At the r²SCAN level, Ni5Sn [Cmmm] shows a mass density of 9.651 g/cc, an average nearest-neighbor distance of 2.485 Å, a lattice parameter a of 3.670 Å, a lattice parameter b of 10.62 Å, a c-axis length of 3.638 Å and an avg. NN distance at the Sn site (12 neighbors) of 2.593 Å.

At the r²SCAN level, NaPTe$_2$Zr$_2$ [#166] shows a mass density of 5.588 g/cc, an average nearest-neighbor distance of 2.834 Å, a lattice parameter a of 3.946 Å, a c-axis length of 32.51 Å and an avg. NN distance at the P site (6 neighbors) of 2.639 Å.

At the r²SCAN level, Al$_3$InO$_8$Zn$_2$ [#166] shows a mass density of 5.274 g/cc, an average nearest-neighbor distance of 1.943 Å, a lattice parameter a of 5.784 Å, a c-axis length of 14.82 Å, a mean bond length at the Al site for 6-fold coordination of 1.932 Å and a mean bond length at the In site for 6-fold coordination of 2.118 Å.

At the HSE06 level, Ga$_2$S$_4$Sr [#97] shows a mass density of 3.522 g/cc, an average nearest-neighbor distance of 2.415 Å, a lattice parameter a of 7.479 Å, a c-axis length of 5.990 Å and a mean bond length at the Ga site for 4-fold coordination of 2.289 Å.

At the r²SCAN level, In2Te3 [P21/m] shows a mass density of 5.673 g/cc, an average nearest-neighbor distance of 2.808 Å, a lattice parameter a of 7.888 Å, a lattice parameter b of 4.263 Å, a c-axis length of 10.70 Å and a lattice angle β of the conventional cell of 94.84 degrees. In the lab, In2Te3 (cubic, F-43m) shows a density of 5.75 g/cm³ (298 K).

At the r²SCAN level, Fe$_7$Mn [#225] shows a mass density of 7.425 g/cc.

At the r²SCAN level, zinc-blende CdS [F-43m] (+1% uniaxial strain along [001]) shows a mass density of 4.706 g/cc, an average nearest-neighbor distance of 2.549 Å, a minimum first-shell distance around Cd of 2.549 Å, a first-shell Cd bond distance (max.) of 2.549 Å and an average Poisson strain of -0.431 %. When unstrained CdS (sphalerite, F-43m) is measured, the density is 4.826 g/cm³.

According to HSE06+D3, H$_6$Li$_2$OS$_3$ [#8] has a mass density of 1.318 g/cc, an average nearest-neighbor distance of 1.380 Å, a lattice parameter a of 8.581 Å, a lattice parameter b of 9.753 Å, a c-axis length of 4.161 Å and a lattice angle β of the conventional cell of 107.0 degrees.

At the r²SCAN level, V3ZnCu [I4mm] shows a mass density of 7.200 g/cc, an average nearest-neighbor distance of 2.521 Å, a lattice parameter a of 3.021 Å, a c-axis length of 14.24 Å and an avg. NN distance at the Zn site (14 neighbors) of 2.754 Å.

According to r²SCAN, zinc-blende CdTe (+1% biaxial strain in the (110) plane) has a mass density of 5.591 g/cc, an average nearest-neighbor distance of 2.846 Å, a minimum first-shell distance around Te of 2.846 Å, a first-shell Te bond distance (max.) of 2.854 Å and an out-of-plane strain ε$_⊥$ for the (110) orientation of -0.898 %. In experiments on unstrained CdTe (F-43m), the density is 5.86 g/cm³ (300 K).

According to GGA-PBEsol, Br$_6$CdLi$_2$Sn [#146] has a mass density of 4.505 g/cc, an average nearest-neighbor distance of 2.717 Å, a lattice parameter a of 6.961 Å, a c-axis length of 19.09 Å and an avg. NN distance at the Li site (6 neighbors) of 2.743 Å.

At the r²SCAN level, CuIn$_2$ [#15] shows a mass density of 8.001 g/cc, an average nearest-neighbor distance of 2.822 Å, a lattice parameter a of 4.686 Å, a lattice parameter b of 9.919 Å, a c-axis length of 5.731 Å and a lattice angle β of the conventional cell of 114.0 degrees.

At the r²SCAN level, ZnO [F-43m] (+1.5% uniaxial strain along [001]) shows a mass density of 5.678 g/cc, an average nearest-neighbor distance of 1.977 Å, a minimum first-shell distance around O of 1.977 Å, a first-shell O bond distance (max.) of 1.977 Å and an average Poisson strain of -0.671 %. In the lab, unstrained ZnO (hexagonal, P63mc) shows a density of 5.66 g/cm³.

At the r²SCAN level, Al$_2$GaIn$_2$N$_5$ [#119] shows a mass density of 5.621 g/cc, an average nearest-neighbor distance of 1.974 Å, a lattice parameter a of 3.273 Å, a c-axis length of 23.34 Å and an avg. NN distance at the N site (4 neighbors) of 2.015 Å.

At the r²SCAN level, Hg4SSe3 [P-4m2] shows a mass density of 7.762 g/cc, an average nearest-neighbor distance of 2.639 Å, a lattice parameter a of 4.328 Å, a c-axis length of 12.24 Å and an avg. NN distance at the Hg site (4 neighbors) of 2.650 Å.

According to r²SCAN, BaGa$_2$O$_4$ [#40] has a mass density of 5.122 g/cc, an average nearest-neighbor distance of 1.957 Å, a lattice parameter a of 8.887 Å, a lattice parameter b of 9.323 Å, a c-axis length of 5.334 Å and a mean bond length at the Ga site for 4-fold coordination of 1.839 Å.

At the r²SCAN+rVV10 level, HfSe$_2$ [#186] shows a mass density of 7.282 g/cc, an average nearest-neighbor distance of 2.669 Å, a lattice parameter a of 3.754 Å, a c-axis length of 12.57 Å and an avg. NN distance at the Se site (3 neighbors) of 2.669 Å. As measured, HfSe2 (P-3m1) has a density of 7.46 g/cm³.

According to r²SCAN, In$_2$Ni [#225] (+1% biaxial strain in the (001) plane) has a mass density of 8.074 g/cc, an average nearest-neighbor distance of 2.681 Å, a minimum first-shell distance around Ni of 2.681 Å, a first-shell Ni bond distance (max.) of 2.681 Å and an out-of-plane strain ε$_⊥$ for the (001) orientation of -0.752 %.

According to r²SCAN, CaCdSeTe$_2$Zn [#5] has a mass density of 4.616 g/cc, an average nearest-neighbor distance of 2.681 Å, a lattice parameter a of 6.342 Å, a lattice parameter b of 19.82 Å, a c-axis length of 6.320 Å and a lattice angle β of the conventional cell of 90.25 degrees.

At the r²SCAN level, InNb$_6$Ti [#200] shows a mass density of 8.154 g/cc, an average nearest-neighbor distance of 2.661 Å, a lattice parameter a of 5.273 Å and an avg. NN distance at the Ti site (12 neighbors) of 2.932 Å.

At the r²SCAN level, MgScTa [P3m1] shows a mass density of 6.601 g/cc, an average nearest-neighbor distance of 2.993 Å, a lattice parameter a of 3.088 Å, a c-axis length of 7.623 Å and an avg. NN distance at the Ta site (12 neighbors) of 3.050 Å.

At the r²SCAN level, Ga$_5$InPSb$_5$ [#156] shows a mass density of 5.379 g/cc, an average nearest-neighbor distance of 2.601 Å, a lattice parameter a of 4.294 Å, a c-axis length of 21.33 Å and an avg. NN distance at the Sb site (4 neighbors) of 2.669 Å.

According to r²SCAN, Li$_2$MgSe$_4$Sn [#82] has a mass density of 3.799 g/cc, an average nearest-neighbor distance of 2.550 Å, a lattice parameter a of 5.981 Å, a c-axis length of 11.55 Å and a mean bond length at the Li site for 4-fold coordination of 2.566 Å. Experiment gives Li2MgSe4Sn (orthorhombic) a density of 3.867 g/cm³ (calculated from X-ray cell).

According to r²SCAN, Sn3Si7 [I-4m2] has a mass density of 3.820 g/cc, an average nearest-neighbor distance of 2.471 Å, a lattice parameter a of 4.060 Å, a c-axis length of 29.15 Å and an avg. NN distance at the Sn site (4 neighbors) of 2.680 Å.